Calculated properties

When Nb5WC3N3 (space group P3m1) is calculated with AM05, the mean density of states in a window of roughly ±0.4 eV centred on EF is 0.393 states/eV per atom. We ran r2SCAN on Ba3Sr2Pd (space group Immm) and found that its mean density of states in a window of roughly ±0.4 eV centred on EF is 0.998 states/eV per atom. When Ga2NAs (space group #6) is calculated with HSE06, the mean density of states in a window of roughly ±0.4 eV centred on EF is 0.058 states/eV per atom. When a neutral Ta antisite on the Mo site in Ta2Mo (space group #164) (periodic cell with 36 atoms) is calculated with r²SCAN+SOC, the mean density of states in a window of roughly ±0.4 eV centred on EF is 0.967 states/eV per atom. When Ta3V3CrGa (space group R3) is calculated with v2-sregTM, the mean density of states in a window of roughly ±0.4 eV centred on EF is 1.027 states/eV per atom. When a Sc-on-Ca substitution (12-fold site) in Ca3Pd9B2Ge (space group #147) (1 in every 9 substituted) is calculated with HSE03, the mean density of states in a window of roughly ±0.4 eV centred on EF is 0.293 states/eV per atom. We ran HSE06 on a Lu-on-Sc substitution (10-fold site) in Sc3Pd2 (space group #148) (1 in every 18 substituted) and found that its mean density of states in a window of roughly ±0.4 eV centred on EF is 0.784 states/eV per atom. When a Nb-on-Ti substitution (next to 6 Ge) in Ti3SiGe2 (space group #194) (1 in every 18 substituted) is calculated with HSE06, the mean density of states in a window of roughly ±0.4 eV centred on EF is 0.273 states/eV per atom. When Zr2PtPdAl2 (space group Amm2) is calculated with PBEsol, the mean density of states in a window of roughly ±0.4 eV centred on EF is 0.573 states/eV per atom. We ran LDA on YAu3Ga2 (space group #2) and found that its mean density of states in a window of roughly ±0.4 eV centred on EF is 0.352 states/eV per atom. When a neutral vacancy on the vanadium sublattice in ordered Hf0.5Zr0.5V2 (space group #216) (periodic cell with 24 atoms) is calculated with r²SCAN+SOC, the mean density of states in a window of roughly ±0.4 eV centred on EF is 1.703 states/eV per atom. When a Pt-on-Ir substitution in MgYIr4 (space group #216) (Pt doping level: 3.12%) is calculated with HSE06, the mean density of states in a window of roughly ±0.4 eV centred on EF is 0.599 states/eV per atom.